First-principles data

* nickel antimonide Ni3Sb in I4/mmm, no. 139: DFT-r2SCAN (remark: without LO-TO splitting) highest-frequency Γ mode without LO–TO splitting 253 cm^-1
* Hf-Co-Pt compound Hf2Co2Pt in P4/mbm, no. 127: PET-OMat-S (machine-learned potential) formation energy per atom -0.6 eV/atom